1. indium zinc oxide (amorphous, 1 In per 3 Zn), Zn atom (neighbours O at 1.89, 1.95, 1.97 and 2.00 Å; nearest metal Zn at 2.77 Å), defect-free, quenched sample 5: r2SCAN ΔSCF (remark: not checked against measurements; a learned potential made the glass) Zn 2p XPS binding energy shift vs. the mean over Zn atoms in the defect-free film -0.04 eV
2. amorphous In-Zn oxide (In:Zn = 1:2), Zn atom (neighbours O at 1.89, 1.92, 1.99 and 2.03 Å; nearest metal Zn at 2.68 Å; 2.38 Å from the defect) at interstitial H (charge +1; as a hydroxyl; nearest metals Zn at 2.4 Å, Zn at 2.4 Å, Zn at 2.5 Å, Zn at 2.6 Å and In at 2.6 Å): HSE06 ΔSCF on r2SCAN geometries (remark: not checked against measurements; a learned potential made the glass; without the cell's charged background, about 0.2 eV higher per unit of positive charge) Zn 2p XPS binding energy shift vs. the mean over Zn atoms in the defect-free film 0.48 eV
3. gallium zinc oxide (amorphous, 1 Ga per 2 Zn), Zn atom (with a share of the trapped electrons; neighbours O at 1.99, 2.03 and 2.10 Å; nearest metal Zn at 2.64 Å; 2.45 Å from the defect) at interstitial H (charge -1; as a hydroxyl; nearest metals Zn at 2.4 Å, Zn at 2.6 Å, Zn at 2.6 Å, Zn at 2.6 Å and Zn at 2.7 Å): LAK ΔSCF on r2SCAN geometries (remark: not checked against measurements; a learned potential made the glass; metals trap two of the electrons, and in HSE06 such forms are almost never as stable as charge +1; includes a lasting rearrangement of the glass; without the cell's charged background, about 0.2 eV higher per unit of positive charge) Zn 2p XPS binding energy shift vs. the mean over Zn atoms in the defect-free film 0.02 eV
4. amorphous phase of In-Ga-Zn-O with 1:1:2 cation stoichiometry, Zn atom (with a share of the trapped electrons; neighbours O at 1.99, 2.02 and 2.13 Å; nearest metal Zn at 2.50 Å; 1.62 Å from the defect) at an O vacancy (charge 0; the missing O was bonded to 1 In and 2 Zn; nearest metals Zn at 1.6 Å, Zn at 1.6 Å, In at 2.1 Å, Zn at 2.8 Å and In at 3.0 Å): r2SCAN ΔSCF (remark: not checked against measurements; a learned potential made the glass) Zn 2p XPS binding energy shift vs. the mean over Zn atoms in the defect-free film -0.12 eV